[r2SCAN with HSE06 band edges] ZnIn2SnP4 (space group I-42m, #121), Sn antisite on the In site: transition level above valence band (+1/0) = 1.45 eV, transition level below conduction band (+1/0) = 0.01 eV
[r2SCAN+rVV10 with HSE06 band edges] BaAgScSe3 (space group P21/m, #11), N substituting for Se, site 2e at 0.54 0.25 0.36, in the growth that favours it most: formation energy with Fermi level at valence band top (charge +1) = 3.65 eV, formation energy with Fermi level at valence band top (charge 0) = 2.93 eV, formation energy with Fermi level at valence band top (charge -1) = 2.96 eV
[r2SCAN with HSE06 band edges] Dy2OS2 (space group P21/c, #14), O antisite on the S site, site 4e at 0.18 0.63 0.58: emission width at 300 K (electron capture at charge +1) = 0.46 eV
[r2SCAN with HSE06 band edges] Cd2SnGeP4 (space group I-4, #82), P-site vacancy: zero phonon line (electron capture at charge +1) = 0.83 eV, relaxation energy (electron capture at charge +1) = 0.25 eV, mean phonon energy (electron capture at charge +1) = 24 meV, lower bound on the Huang Rhys factor (electron capture at charge +1) = 10.5, classical barrier to nonradiative capture (electron capture at charge +1) = 0.33 eV, emission peak if radiative (electron capture at charge +1) = 0.58 eV